{"formula": "SnGa₅Ti₄(110) slab", "sg": "P4/m, tetragonal", "case": "9.0 Å film", "xc": "r2SCAN meta-GGA", "surface energy [J/m2]": 1.97}